Computed values

compound & space group & method & hole effective mass m$_{h}$* harmonically averaged over directions [m₀] \\
\hline
triclinic ordered In₀.₅Al₀.₂₅Ga₀.₂₅Te & P1, No. 1 & MGGAC & 0.331 \\